Computed values

Task: estimate the r2SCAN+rVV10 result for tetragonal lanthanum nickel germanide LaNi2Ge2 in I4/mmm.
Answer: volume 17.1 Å³/atom